| Compound | Symmetry | Case | Theory | Remark | Result |
|---|---|---|---|---|---|
| amorphous InGaZnO₄ (a-InGaZnO₄) | - | Zn atom (bonded to 3 O; to 4 O without the defect; 2.61 Å from the defect) at an O vacancy holding one H (charge +1; as H on metal; the missing O was bonded to 2 In and 1 Zn; nearest metals In at 2.0 Å, In at 2.2 Å, Zn at 2.6 Å, Ga at 3.4 Å and Ga at 3.6 Å) | HSE06 on r2SCAN geometries | such values missed their lab check; a learned potential made the glass; includes a lasting rearrangement of the glass | C_Q(⁶⁷Zn) 53.7 MHz |
| F-Si(100)(2×1) with one Si-F bond on each dimer atom | - | one impact of a neutral 25 eV Ar atom, incident along the normal, on a line that passes 1.31 Å from Si 2.5 Å below the top and 0.63 Å from Si 3.9 Å below the top, slab at 0 K, depths below the host's highest atom, negative above it | r2SCAN molecular dynamics | one trajectory, not a mean | kinetic energy of the target slab 37.4 fs into the simulation 0.81 eV; kinetic energy of the target slab 43.9 fs into the simulation 0.84 eV; kinetic energy of the target slab 54.1 fs into the simulation 2.39 eV; kinetic energy of the target slab 69.5 fs into the simulation 5.35 eV; kinetic energy of the target slab 215.6 fs into the simulation 5.57 eV; kinetic energy of the target slab 377.6 fs into the simulation 6.30 eV |
| gaseous W(SiH3O)2Cl2 | - | - | PBE0-D3(BJ)//ωB97X-D3(BJ) | strong spin-orbit coupling is left out | singlet energy relative to the triplet 12.4 kJ/mol |
| unsupported (101) nanosheet comprising 12 cationic layers of orthorhombic Pca21-HfO₂ | - | polar axis c, bare | r2SCAN+rVV10 | not checked against measurements; it may have no barrier to the lower form; only metastable | difference in vacuum energy level, positively poled face minus negatively poled face -4.11 eV |
| vacuum-separated Hf₀.₅Zr₀.₅O₂ (110) slab containing 6 cation planes and constructed from the tetragonal structure (space group P42/nmc) | - | indexed on a 3.6 × 3.6 × 5.2 Å cell, Hf and Zr in alternate planes, with 1 H2O taken up on each face per 26 Å² cell | PBEsol on r2SCAN+rVV10 geometries | not checked against measurements; it may have no barrier to the lower form; sensitive to the arrangement of H; only metastable | absolute electrostatic potential energy difference between the vacuum regions on either side of the slab 0.03 eV |
| O vacancy near the monoclinic-ZrO₂(001)/amorphous-SiO₂ interface | - | 4.9 Å into the amorphous SiO2 from interface 1, at a site bonded to 2 Si, Fermi level at the VBM of monoclinic ZrO2, against O2 molecules | DFT (r2SCAN) | one site in one model; not checked against measurements | formation energy (q = +2) 3.98 eV; formation energy (q = +1) 5.13 eV; formation energy (q = 0) 5.77 eV |
| step NH₃* + F* → NH₂* + HF* on Mo(110) with a preadsorbed F coverage of 10.7 nm⁻² | - | 1.12 nm² cell | harmonic transition-state theory on r2SCAN+rVV10//rev-vdW-DF2 | the same calculation in rev-vdW-DF2 missed its lab check on clean surfaces' barriers; the layer rearranges into a higher form than its reference, and a lower one may exist; the layer has a lower arrangement that the search missed | 200 °C forward rate constant per site at unit coverages, log10(k/s⁻¹) 1.5; 300 °C forward rate constant per site at unit coverages, log10(k/s⁻¹) 3.4; 400 °C forward rate constant per site at unit coverages, log10(k/s⁻¹) 4.7 |
| Hf(NH₂)I₄ on Hf/N-terminated HfN(100) | - | - | optB88-vdW//rev-vdW-DF2 | the same calculation in rev-vdW-DF2 missed its lab check; the program warned about an electronic state | formation energy relative to Hf(s), HI(g), NH₃(g) and H₂(g) -11.36 eV |
| a-Si₃N₄ with 4.3 NH₂/nm² and 4.3 NH/nm² | - | inhibitor layer of chlorotrimethylsilane (bound by SiMe3Cl + H* → SiC3H9* + HCl), 1.16 nm² cell | ωB97M-V//r2SCAN+rVV10 | r2SCAN+rVV10 missed its lab check on layers' densities and losses; one patch of a glass that a learned potential made; the full layer is unfavourable at 200 °C and 100 Pa; the slab has a lower form; this layer may not form | saturation coverage, until sites run out or further molecules gain over 0.5 eV less than the first 2.6 molecules per nm² |
| C₂H₂ on Al/Co-terminated CoAl(110) | - | - | optB88-vdW//rev-vdW-DF2 | the same calculation in rev-vdW-DF2 missed its lab check on binding energies | ΔG of adsorption at 200 °C and a pressure of 10 Pa, harmonic adsorbate model -1.64 eV; ΔG of adsorption at 300 °C and a pressure of 10 Pa, harmonic adsorbate model -1.38 eV; ΔG of adsorption at 400 °C and a pressure of 10 Pa, harmonic adsorbate model -1.13 eV |
| bare RuAl (110) substrate | - | surface Ru atom (bonded to 6 Al and 4 Ru, and to Cl of the adsorbate; 0.1 Å above the adsorbate-free surface's top heavy atom) beside intact adsorbed SiH3Cl, coverage 1.00 per nm² | PBEsol ΔSCF on r2SCAN+rVV10 geometries | its lab check passed, but had no case like this; its calibration, in a metal, may not carry over; at best metastable, as a reacted form is lower | EB(Ru 3d5/2) (EF = 0, calibrated to one experimental line) 278.75 eV |
| wurtzite ZnO | P63mc | Cu on Zn's site next to N on O's site, charge 0, spin 1, about C1 symmetry, nucleus: Cu with 1 N at 1.82 Å and 3 O at 1.98 to 2.02 Å, part of the defect and with the most spin | r2SCAN on HSE06 geometries | not checked against measurements | ⁶³Cu NQCC (eQV_zz/h) -84.7 MHz |
| zinc-blende GaP | F-43m | vacancy of Ga, in its lowest form at each charge | DFT (r2SCAN) | not checked against measurements | elastic dipole P at charge -3, Fermi level at the valence band maximum, with Pij = P δij (positive for expansion of the host) -6.4 eV |
| gaseous GeFBr3⁺ | - | doublet, cation of: tribromofluorogermane | ωB97X-D3(BJ) | - | widest Br–Ge–F angle 116 deg |
| solution reaction H₂O + Si(OH)₃(OGe(OH)₃) → Si(OH)₄ + Ge(OH)₄ (solvent: water) | - | undissociated molecules at 1 mol/L in pure water, no explicit solvent | DLPNO-CCSD(T)/CBS//B3LYP-D4 plus ωB97M-V/SMD solvation | checked against only a few measurements | Gibbs free energy of reaction at 25 °C -4.2 kJ/mol |
| gas-phase reaction GeCl2(OH)2 → GeCl2(OH) + OH | - | - | PBE0-D3(BJ) | not checked against measurements | bond dissociation enthalpy (BDE) at 298 K 400.3 kJ/mol; reaction entropy change at 298 K, 1 bar 162 J/(mol K) |
| otherwise clean InP(110) | - | reaction H* → H(g) (desorption of a radical) at a surface In atom, a neighbouring P bears nothing, 1.47 nm² cell | RPBE//r2SCAN+rVV10 | not checked against measurements | reaction energy for desorption 1.16 eV |
| Si on the Ti sublattice at the (011) twin in C54 TiSi₂ | - | 0.88 solute atoms per nm², with a the shortest axis and c the longest | DFT (r2SCAN) | not checked against measurements | lowest segregation energy relative to the same kind of site in bulk TiSi₂ (negative if bound) -0.84 eV |
| otherwise clean Ge(001)-(2×1) surface | - | reaction SiH2* → SiH* + H* (decomposition of an adsorbed fragment; the group's H moves to a surface Ge atom that is two bonds from its site) bridging the two atoms of one dimer (Ge and Sn), 2.56 nm² cell | r2SCAN+rVV10 | this method missed its lab check on barriers; the surface rearranged as it relaxed | activation energy from the start of the reaction path 1.21 eV; reverse reaction barrier 0.75 eV; overall activation energy, largest rise from any state to a later one 1.21 eV |
| amorphous In-Ga-Zn oxide (In:Ga:Zn = 10:1:1) | - | 60 In atoms, defect-free, quenched sample 3 | DFT (r2SCAN) | not checked against measurements; a learned potential made the glass | average initial-state chemical shift in In 1s binding energy for the 4 sites that are 4-fold coordinated by oxygen, referenced to the mean over all indium sites 0.28 eV; average initial-state chemical shift in In 1s binding energy for the 22 sites that are 5-fold coordinated by oxygen, referenced to the mean over all indium sites 0.09 eV; average initial-state chemical shift in In 1s binding energy for the 31 sites that are 6-fold coordinated by oxygen, referenced to the mean over all indium sites -0.09 eV; average initial-state chemical shift in In 1s binding energy for the 3 sites that are 7-fold coordinated by oxygen, referenced to the mean over all indium sites -0.08 eV |
| amorphous In-Ga-Zn-O (In:Ga:Zn = 2:3:1) | - | In atom (bonded to 5 O at 2.01 to 2.32 Å), defect-free, quenched sample 1 | HSE06 on r2SCAN geometries | such values missed their lab check, which had only other elements; a learned potential made the glass | ¹¹⁵In NQCC (C_Q) -237 MHz |
| Pd adatom on free-standing O-doped 1H-MoSe₂ monolayer (one upper-face Se replaced by O) | - | where it lands from above | r2SCAN+rVV10 | this method missed its lab check | signed height from the midplane of the layer, positive above 2.82 Å |
| a-In-Zn-O (cation ratio In:Zn = 2:1) | - | In atom (neighbours O at 2.15, 2.15, 2.22, 2.33 and 2.44 Å; H at 1.91 Å; nearest metal Zn at 3.16 Å; 1.91 Å from the defect) at interstitial H (charge -1; as H on metal; nearest metals In at 1.9 Å, In at 2.1 Å, In at 3.6 Å, In at 3.7 Å and In at 3.8 Å) | LAK on r2SCAN geometries | such values missed their lab check, which had only other elements; a learned potential made the glass; usually not the lowest form at this charge | ¹¹⁵In NQCC (C_Q) 244 MHz; electric field gradient asymmetry parameter 0.41 |
| adsorbed SF₆ on clean GaN(10-10) | - | coverage 1.01 per nm², intact | ωB97M-V//r2SCAN+rVV10 | not checked against measurements; at best metastable, as a reacted form is lower in r2SCAN+rVV10 | adsorption energy (negative if bound) -0.35 eV |